Computed values

HF attack on cluster-modeled low-k organosilicate (Si(CH3)(OH)2-OSiH3) in water with Si-O bond rupture (plus 4 explicit H2O, etchant conc. 1 M, proceeding associatively) was studied in ωB97M-V/SMD//B3LYP-D4 (remark: this method missed its lab check), where its gas-phase electronic part of the Gibbs energy barrier at 25 °C equals -21.5 kJ/mol, its continuum solvation part of the Gibbs energy barrier at 25 °C equals 20.2 kJ/mol, its zero-point part of the Gibbs energy barrier at 25 °C equals 11.7 kJ/mol, its thermal enthalpy part of the Gibbs energy barrier at 25 °C equals -2.7 kJ/mol and its entropic (-TΔS) part of the Gibbs energy barrier at 25 °C equals 59.1 kJ/mol.
Sn on Hf's site next to interstitial Cu in monoclinic HfO2 (space group P21/c) (charge +2, spin 1/2, about C1 symmetry, nucleus: Cu with 4 O at 1.90 to 1.93 Å, 1 Sn at 2.53 Å and 1 Hf at 2.56 Å, part of the defect and with the most spin) was studied in r²SCAN on HSE06 geometries (remark: transition-metal guests' couplings missed their lab check; much of the isotropic part may be the PAW potential's error; the orbital term is left out, and may be large), where its isotropic ⁶³Cu hyperfine coupling a equals -347 MHz.
P on Te's site in ZnTe (space group F-43m) (charge -1, no free-carrier scattering, 1e20 defects/cm³) was studied in r²SCAN + T-matrix and Boltzmann transport (remark: this method missed its lab check on dopants that give free carriers; the defect's scattering is probably a little low), where its reduction of the lattice thermal conductivity at 300 K equals 21 % and its added thermal resistivity at 300 K equals 15 m K/kW.
Germanium replacing gallium adjacent to nitrogen replacing oxygen in β-gallium oxide (space group #12) (charge +1, spin 1/2, on the Ga site with 4 O at a mean 1.84 Å and the O site with 3 Ga at a mean 1.87 Å, about C1 symmetry, nucleus: Ga with 4 O at 1.83 to 1.86 Å, 3.42 Å from the atom with the most spin) was studied in PBEsol on HSE06 geometries (remark: the isotropic part lacks core polarization), where its isotropic ⁶⁹Ga hyperfine coupling a equals -10.9 MHz and its axial ⁶⁹Ga hyperfine coupling b (A∥ = a + 2b) equals 0.48 MHz.
Within r2SCAN, an In atom (bonded to 6 O; 3.22 Å from the defect) at an O vacancy holding one H (charge -1; as H on metal; the missing O was bonded to 2 In and 1 Ga; nearest metals Ga at 1.7 Å, In at 1.8 Å, In at 2.2 Å, Ga at 3.1 Å and Ga at 3.4 Å) in amorphous 3:2:1 indium-gallium-zinc oxide (remark: not checked against measurements; a learned potential made the glass; it may ionize in a larger cell; metals trap two of the electrons, and in HSE06 such forms are almost never as stable as charge +1; without the cell's charged background, about 0.2 eV higher per unit of positive charge; with the core hole its sign may differ) is found to have an initial-state In 1s binding-energy shift (relative to its element's mean in the defect-free film) of -0.53 eV and an initial-state In 1s binding-energy shift (relative to the same atom without the defect) of -0.12 eV.
A pair of substitutional titanium atoms on the Co sublattice of cobalt (space group #225) (supercell with 108 lattice sites) was studied in r2SCAN, where its Ti-Ti distance (in the most stable configuration found) equals 3.44 Å.
Within r²SCAN+rVV10 on rescaled r²SCAN geometries, interstitial Br in CoSi (space group P213) (most stable site, Br next to 3 Co and 3 Si, host Co displaced off the lattice sites, Br taken from Br2 gas) (remark: not checked against measurements; the small cell strains the interstitial, raising its energy) is found to have a solution energy (without zero-point energy) of 11.04 eV and a solution energy (with zero-point energy from r2SCAN) of 11.07 eV.
The band of the umbrella of GeH3 bonded to Si (2 modes per cell) at the reacting site after the step Ge2H6(g) → GeH3* + GeH3* (at an adatom and the nearest rest atom (bare Si and bare Si)) on clean Si(111)-2×2 with adatoms (1.5 nm² cell) was studied in PBEsol (remark: not checked against measurements; the product may have lower forms), where its infrared intensity (per cell, field normal to the surface) equals 180 km/mol.
Within ωB97M-V/SMD//B3LYP-D4, the aqueous cleavage of the Al-N bond of Al(NH2)2(NH3)-NHAl(NH2)2(NH3) (a cluster model of AlN) by water (3 further explicit waters, in pure water, hydrolysis) (remark: this method missed its lab check; includes the metal's uptake of water; the metal may hold too few waters; forms with a further bridge, which can be much lower, were left out) is found to have an electronic energy of the reactant complex relative to the separated reactants of -291.5 kJ/mol, an electronic energy of the transition state relative to the separated reactants (Al-N breaks) of -252.8 kJ/mol and an electronic energy of the product complex relative to the separated reactants of -299.6 kJ/mol.
Within HISS, S on C's site next to a vacancy of C in 4H-SiC (space group P63mc) (on the hexagonal site of C and the hexagonal site of C, net spin 1 μB at charge +1 and 0 μB at charge 0) (remark: this method missed its lab check) is found to have a transition level above valence band (+1/0) of 1.98 eV and a transition level below conduction band (+1/0) of 1.70 eV.
O at a vacancy trap on the Si sublattice of cobalt disilicide (space group #225) (O adjacent to 1 Si and 2 Co) was studied in r2SCAN, where its Bader charge of O equals -1.38 e and its Bader volume of O equals 11.3 Å³.
Within PBEsol, the band of the Mo-N stretch of N bonded to two C and Mo (3 modes per cell) at the reacting site before the step O-Mo(NMe2)3* → O-MoH(NMe2)2* + MeN=CH2 (earlier: Mo(NMe2)4 binds at O-H and loses NMe2 as HNMe2) on (101) surface of α-cristobalite SiO2 with 4.9 Q³ silanols/nm² (1.6 nm² supercell) (remark: such values missed their lab check in r2SCAN+rVV10; less sure, as it couples to atoms that were held) is found to have a harmonic wavenumber (intensity-weighted mean) of 530 cm-1.
Within r2SCAN, a (10-11) slab of aluminum nitride (space group #186) (wurtzite, relaxed 1×1 cell of a 18.9 Å slab, cut between planes separated by 0.39 Å, both sides Al-terminated, on one of the two faces, the Al atom situated 1.66 Å below the outermost atom) (remark: may depend on the slab's thickness) is found to have an outward displacement from the bulk site of 0.04 Å, a lateral displacement from the bulk site of 0.03 Å, a Bader charge of 2.41 e, a shortest Al-N distance of 1.844 Å and an atomic magnetic moment of 0.00 μB.
Within LDA, the polar Pca2₁ phase of HfO2 with 6.25 cat.% Sc and H on 3.12% of anion sites (unstressed, a single quasi-random Hf30Sc2O62H2 supercell, uniform P reversal in which polar and spacer layers trade places) (remark: the same calculation in r2SCAN+rVV10 missed its lab check; another path to the same state is lower; real films switch at far lower fields) is found to have an intrinsic coercive field from the path's steepest slope (forward) of 23.6 MV/cm and an intrinsic coercive field from the path's steepest slope (backward) of 20.7 MV/cm.
H2* → 2 H* on dmpd-precovered Ru(10-15) (1.8 dmpd nm⁻²) (1.69 nm² cell, dmpd: 2,4-dimethylpentadienyl) was studied in harmonic transition-state theory on rev-vdW-DF2 (remark: this method missed its lab check on clean surfaces' barriers; an adsorbed state may be short-lived; it may split as it lands), where its log10 of the forward rate constant in s⁻¹ (200 °C) equals 13.0, its log10 of the forward rate constant in s⁻¹ (300 °C) equals 13.1 and its log10 of the forward rate constant in s⁻¹ (400 °C) equals 13.0.
Within r²SCAN+rVV10 with PBEsol's Born charges and ε∞, the anatase polymorph of TiO2 with 1 La and 1 Sb incorporated substitutionally at Ti sites for every 16 formula units (lowest-energy configuration found, relaxed to zero stress, space group P1, parent anatase axes with a ≤ b, single domain at 0 K and constant strain) (remark: this method missed its lab check; functionals give different space groups; the cell is polar, so this may be a frozen ferroelectric's response) is found to have a mean static permittivity of 39.2, a static permittivity along a of 38.2, a static permittivity along b of 55.1 and a static permittivity along c of 24.4.
Copper replacing lanthanum in hexagonal lanthanum oxide (space group #164) (charge +1, spin 1/2, about C1 symmetry, nucleus: O with 4 La at 2.37 to 2.45 Å, 2.92 Å from the atom with the most spin) was studied in HSE06 (remark: a lower, rearranged state exists), where its isotropic ¹⁷O hyperfine coupling a equals -3.57 MHz, its axial ¹⁷O hyperfine coupling b (A∥ = a + 2b) equals -5.10 MHz, its quadrupole coupling eQVzz/h of ¹⁷O equals -0.80 MHz, its field-gradient asymmetry η equals 0.28, its net spin on the atom (in its Voronoi cell) equals 0.027 electrons and its net s spin on the atom (in its PAW sphere) equals 0.001 electrons.
Within r²SCAN+rVV10 on rescaled r²SCAN geometries, C at a vacancy trap on the Nb sublattice of niobium nitride (space group #187) (1 N neighboring C, with off-lattice displacement of host N) (remark: not checked against measurements) is found to have a binding energy of interstitial C to the vacancy (positive if they attract, without zero-point energy) of 2.24 eV and a binding energy of interstitial C to the vacancy (positive if they attract, with zero-point energy from r2SCAN) of 2.25 eV.
Within PBEsol on HSE06 geometries, Cl on O's site next to Si on Zr's site in monoclinic ZrO2 (space group P21/c) (charge 0, spin 1/2, on the O site with 3 Zr at a mean 2.09 Å, about C1 symmetry, nucleus: Zr with 7 O at 2.07 to 2.27 Å, 3.18 Å from the atom with the most spin) (remark: hardly checked against measurements for such a metal; this charge is never the stable one; the orbital term is left out, and may be large; the isotropic part lacks core polarization) is found to have an axial ⁹¹Zr hyperfine coupling b (A∥ = a + 2b) of -6.68 MHz.
Si on N's site with added H near the interface of Si3N4 on the polar faces of GaN (3.9 Å into the GaN from interface 1, the Ga face, (0001), of GaN against Si3N4) was studied in TASK (remark: one site in one model; includes a wider rearrangement of the stack; its depth differs with its charge; the same calculation in HSE06 missed its lab check), where its transition level above valence band of GaN (+4/+3) equals 1.04 eV, its transition level above valence band of GaN (+3/+2) equals 1.24 eV, its transition level above valence band of GaN (+2/+1) equals 1.87 eV and its transition level above valence band of GaN (+1/0) equals 2.06 eV.
Within r2SCAN, an O vacancy filled by one H in amorphous In-W-Zn oxide, In:W:Zn atomic ratio 3:1:2 (Zn–H–Zn bridge in charge state -1, bonds of 1.71 and 1.87 Å, min. H···O separation 2.79 Å) (remark: a learned potential made the glass; this method's wavenumbers just missed their lab check) is found to have a highest harmonic wavenumber of H of 1265 cm-1 and a Bader charge of H of -0.45 e.
Within r2SCAN, an O atom (bonded to 3 Ga at 1.86 to 1.99 Å) in amorphous 2:3:1 indium-gallium-zinc oxide (quenched structure 4, no defects) (remark: such values missed their lab check; a learned potential made the glass) is found to have a quadrupole coupling C_Q of ¹⁷O of 3.78 MHz and a field-gradient asymmetry η of 0.67.
Within ωB97M-V//ωB97X-D3(BJ), gaseous BH(tBu)2 (name: bis(tert-butyl)borane) (remark: more diffuse functions might bind the anion more; the ion is at best metastable) is found to have a B 2p share of the extra electron's orbital in the relaxed anion of 81 %, a C 2p share of the extra electron's orbital in the relaxed anion of 4 %, a C 2s share of the extra electron's orbital in the relaxed anion of 4 %, a share of the extra electron's orbital in the relaxed anion that lies outside the free atoms' occupied shells of 4 % and a root-mean-square radius of the extra electron's orbital in the relaxed anion of 2.4 Å.
A Cl atom (bonded to Hf, and to Zn of the surface; one of 3 alike) of intact adsorbed HfCl4 on hydroxylated wurtzite ZnO(0001) (5.6 bridging OH/nm²) (coverage 0.92 × 10¹⁴ cm⁻²) was studied in PBEsol ΔSCF on r²SCAN+rVV10 geometries (remark: its lab check passed, but had no case like this; the slab has an unscreened polarization field; the slab's own field lowers the top's lines by roughly 0.2 eV against the substrate's; a bond of the surface opens), where its core-level Cl 2p3/2 binding energy (from the vacuum level of the adsorbate-free surface, calibrated to one measured line) equals 202.42 eV.
the H-decorated •Ge≡Ge_3 center in the near-interface region of a SiO2/Ge(001) stack (1.0 Å on the germanium side of interface no. 2) was studied in r2SCAN (remark: one site in one model; a lower structure may be missing; not checked against measurements), where its passivation reaction energy (negative if exothermic) exchanging atoms with H2 molecules (Fermi level at mid-gap of Ge) equals -0.38 eV.
the bond-scission step SiI3N(C(CH3)(NCH3))(CH3)* -> SiI2N(C(CH3)(NCH3))(CH3)* + I* on Sc/Si-terminated ScSi(010) in the c < a < b axis setting was studied in RPBE//rev-vdW-DF2 (remark: it probably has a faster way to split; no saddle, as the path falls straight to the products; a reactant or product has no intact minimum; further bonds break past the saddle), where its energy of the proposed path's top relative to the gas-phase reactant equals -0.36 eV.
the reaction Ni(tmeda)Cl2* + Al* → Ni(tmeda)Cl* + AlCl* on Al/Ni-terminated NiAl(110) precovered with 12.2 Al per nm² (1.64 nm² cell, tmeda: tetramethylethylenediamine) was studied in optB88-vdW//rev-vdW-DF2 (remark: the same calculation in rev-vdW-DF2 missed its lab check on clean surfaces' barriers; an adsorbed state may be short-lived; it may split as it lands; the surface itself rearranges), where its activation barrier from the separately adsorbed reactants equals 0.37 eV.
Within B3LYP-D4/C-PCM, the transition state in the aqueous cleavage of the Si-H bond of Si(CH3)3-H (a cluster model of hydrogen-rich SiC or SiCO) by HF (3 further explicit waters, etchant at 1 mol/L, direct path with no adduct; at this point: Si-F forms, Si-H breaks and 4 H transfers) is found to have a Si-H distance (bond to the leaving group) of 1.644 Å, a magnitude of the imaginary frequency of 590 cm-1, a Si-F distance (forming bond) of 1.918 Å and an angle between the forming bond and the bond to the leaving group of 171 degrees.
Within r²SCAN with a full core hole, an O atom (neighbours Ga at 1.84 Å (which has 4 O), Zn at 2.00 Å (4 O), In at 2.07 Å (6 O)) in amorphous 1:2:1 indium-gallium-zinc oxide (melt-quench model no. 6, without defects, 1 eV smearing, energy calibration from the experimental ZnO peak position) (remark: such values missed their lab check; a learned potential made the glass) is found to have an onset of the O K-edge absorption (where the cross-section reaches 0.25 Mb) of 531.86 eV, a centroid of the O K-edge absorption (over 528 to 548 eV) of 538.56 eV, a peak energy of the O K-edge absorption (1st of 3 peaks) of 534.0 eV, a peak energy of the O K-edge absorption (2nd of 3 peaks) of 540.3 eV and a peak energy of the O K-edge absorption (3rd of 3 peaks) of 546.2 eV.
An O atom (bonded to 2 Ga and 1 Zn; 3.48 Å from the defect) at interstitial H (charge -1; as a hydroxyl; nearest metals Ga at 2.3 Å, Zn at 2.4 Å, In at 3.0 Å, Ga at 3.1 Å and In at 3.1 Å) in amorphous 1:1:2 indium-gallium-zinc oxide was studied in HSE06 on r²SCAN geometries (remark: such values missed their lab check; a learned potential made the glass; it may ionize in a larger cell; metals trap two of the electrons, and in HSE06 such forms are almost never as stable as charge +1), where its quadrupole coupling C_Q of ¹⁷O equals 4.79 MHz.
Within HSE06 ΔSCF, an added F atom (bonded to 1 Si at 1.64 Å and 1 In at 2.30 Å with an angle of 130°; 0.5 Å into the amorphous SiO2 from the interface) at an O vacancy with added F (charge +1; 0.5 Å into the amorphous SiO2 from the interface) in a stack of amorphous InGaZnO4 with an amorphous SiO2 overlayer (model #2) (remark: atoms' shifts narrowly missed their lab check; one small model of the interface; includes a wider rearrangement of the stack) is found to have a core-level F 1s binding energy (from the valence band maximum of amorphous InGaZnO4, calibrated to one measured line) of 685.43 eV.
the reaction Rh(CH2CHCHCH2)(Cp)* → Rh(CH2CHCHCH)(Cp)* + H* on Rh(111) precovered with 7.6 CO per nm² (1.57 nm² surface supercell) was studied in r²SCAN+rVV10//rev-vdW-DF2 (remark: the same calculation in rev-vdW-DF2 missed its lab check on clean surfaces' barriers; an adsorbate's ring lies on the surface, and has nearly left its metal; only an estimate, as no saddle converged; the slab's lower magnetic state isn't used), where its activation barrier from the adsorbed reactant equals 1.02 eV.